Computed values

[DFT (r2SCAN)] tetragonal WSe3 (P4/nmm) (remark: doubtful): density of electronic states g(E) within roughly 0.2 eV on either side of the Fermi level = 0.289 states/eV per atom
[DFT (LDA)] tetragonal NaGdGa6 (P4/mmm): density of electronic states g(E) within roughly 0.2 eV on either side of the Fermi level = 0.531 states/eV per atom, spin polarization near EF = -9.51 %, highest spin moment of any atom = 6.932 Bohr magnetons
[DFT (PBEsol)] cubic MgIn3 (Pm-3m): density of electronic states g(E) within roughly 0.2 eV on either side of the Fermi level = 0.390 states/eV per atom, mean carrier speed at the Fermi energy = 12.79 10⁵ m/s, polycrystalline shear modulus in the Voigt-Reuss-Hill approximation = 9.56 GPa, aggregate Young's modulus Y (VRH) = 26.81 GPa, C11 = 55.70 GPa, C12 = 41.02 GPa
[LAK] CsCl-type MgPd, uniaxial [001] strain of +3%, laterally clamped: density of electronic states g(E) within roughly 0.2 eV on either side of the Fermi level = 0.418 states/eV per atom, axial stress under uniaxial loading (tensile positive) = 2.037 GPa